formula & space group & functional & remark & hole eff. mass (directional harmonic avg.) [m0] \\
\hline
BrCdNSr & No. 166 & DFT (PBEsol) & doubtful & 0.615 \\